DD-PBE0 on HSE06 geometries gives S on O's site next to Zr on Hf's site in monoclinic HfO2 (P21/c) (charge -1, spin 1/2, on the O site with 3 Hf at a mean 2.08 Å, about C1 symmetry, nucleus: Hf with 7 O at 2.05 to 2.26 Å, 5.6 Å from the atom with the most spin) a net spin on the atom (in its Voronoi cell) of 0.002 electrons.